Calculations on palmierite-type Ba3V2O8 with rVV10 yield a formation enthalpy of -3.10 eV atom⁻¹.

With MS2, we obtain for rhombohedral CsGeCl3 a formation enthalpy of -1.42 eV atom⁻¹.

With vdW-DF2, we obtain for YSAG (Y3Sc2Al3O12) a formation enthalpy of -3.80 eV atom⁻¹.

Calculations on half-Heusler HfCoSb with PBE+D3 yield a formation enthalpy of -0.74 eV atom⁻¹.